- Ti2CuB2 (Cmmm): PET-OMAD-S (machine-learned potential) heat of formation -0.72 eV atom⁻¹
- monoclinic AuAlSeS (#3): rev-vdW-DF2 (remark: doubtful: it includes the strain energy of another functional's geometry) mixing energy relative to AuAlS$_2$ and AuAlSe$_2$ in the P2/c structure 8.593 meV atom⁻¹